Computed values

At the PBEsol on HSE06 geometries level, the Be-Be pair (BeB–BeB) in h-BN (space group P6_3/mmc) (at the measured lattice, charge 0, spin 1, about C1 symmetry, nucleus: B with 3 N at 1.42 to 1.44 Å, 1.42 Å from the atom with the most spin) shows an isotropic ¹¹B hyperfine coupling constant of -8.11 MHz, a b(¹¹B) (A∥ = a + 2b) of 1.62 MHz, an e²qQ/h for ¹¹B of 3.58 MHz and a N↑ − N↓ in the atom's Voronoi cell of 0.013 electrons.